Simulation summary

At the r2SCAN level, Au1 Ba2 Pd3 [R-3m] shows an elastic modulus c11 of 114 GPa, an elastic modulus c12 of 56.7 GPa, an elastic modulus c13 of 59.3 GPa, an elastic modulus c33 of 128 GPa, an elastic modulus c44 of 21.4 GPa and an elastic modulus c14 of 6.6 GPa.

At the r2SCAN level, As1 Zn1 [P-1] shows an elastic modulus c24 of 0.4 GPa, an elastic modulus c25 of 4.1 GPa, an elastic modulus c26 of 2.6 GPa, an elastic modulus c34 of -4.3 GPa, an elastic modulus c35 of 12.1 GPa and an elastic modulus c36 of 7.2 GPa.

At the r2SCAN level, CaAu2In3 [Pmc21] shows an elastic modulus c11 of 87.5 GPa, an elastic modulus c12 of 62.5 GPa, an elastic modulus c13 of 50.6 GPa, an elastic modulus c22 of 105 GPa, an elastic modulus c23 of 55.8 GPa and an elastic modulus c33 of 87.9 GPa.

According to r2SCAN, Ag1 Co1 Hf4 [P4/mmm] has an elastic modulus c11 of 230 GPa, an elastic modulus c12 of 56.1 GPa, an elastic modulus c13 of 98.6 GPa, an elastic modulus c33 of 160 GPa, an elastic modulus c44 of 77.2 GPa and an elastic modulus c66 of 56.6 GPa.

At the r2SCAN level, β-Ga2Se3 [Cc] shows an elastic modulus c11 of 68.8 GPa, an elastic modulus c12 of 19.7 GPa, an elastic modulus c13 of 15.2 GPa, an elastic modulus c22 of 59.3 GPa, an elastic modulus c23 of 13.0 GPa and an elastic modulus c33 of 91.5 GPa.

According to r2SCAN+U, Ba2 Mo1 O4 [Immm] has an elastic modulus c11 of 270 GPa, an elastic modulus c12 of 60.0 GPa, an elastic modulus c13 of 75.3 GPa, an elastic modulus c22 of 218 GPa, an elastic modulus c23 of 76.5 GPa and an elastic modulus c33 of 191 GPa.

According to r2SCAN+rVV10, C24H18BrCo2KO8 [P-1] has an elastic modulus c11 of 39.3 GPa, an elastic modulus c12 of 9.8 GPa, an elastic modulus c13 of 12.3 GPa, an elastic modulus c22 of 24.1 GPa, an elastic modulus c23 of 16.8 GPa and an elastic modulus c33 of 22.3 GPa.

At the r2SCAN+rVV10 level, Ag2 Bi1 Sb1 Sr1 [P4/nmm] shows an elastic modulus c11 of 78.1 GPa, an elastic modulus c12 of 52.2 GPa, an elastic modulus c13 of 41.9 GPa, an elastic modulus c33 of 91.6 GPa, an elastic modulus c44 of 19.2 GPa and an elastic modulus c66 of 22.7 GPa.

According to r2SCAN, Nb1 Si6 W2 [C222] has an elastic modulus c44 of 159 GPa, an elastic modulus c55 of 164 GPa and an elastic modulus c66 of 171 GPa.

At the r2SCAN level, Ba2 Bi2 O5 [P4/mmm] shows an elastic modulus c11 of 207 GPa, an elastic modulus c12 of 56.8 GPa, an elastic modulus c13 of 30.8 GPa, an elastic modulus c33 of 140 GPa, an elastic modulus c44 of 11.4 GPa and an elastic modulus c66 of 56.2 GPa.

At the r2SCAN level, Cu2MgSi4O12 [P-1] shows an elastic modulus c24 of 11.8 GPa, an elastic modulus c25 of -0.8 GPa, an elastic modulus c26 of 38.5 GPa, an elastic modulus c34 of 27.0 GPa, an elastic modulus c35 of -36.4 GPa and an elastic modulus c36 of 10.9 GPa.

At the r2SCAN level, Al1 Ca2 Ga3 Pd4 [P-4m2] shows an elastic modulus c11 of 104 GPa, an elastic modulus c12 of 84.1 GPa, an elastic modulus c13 of 92.0 GPa, an elastic modulus c33 of 132 GPa, an elastic modulus c44 of 36.7 GPa and an elastic modulus c66 of 34.6 GPa.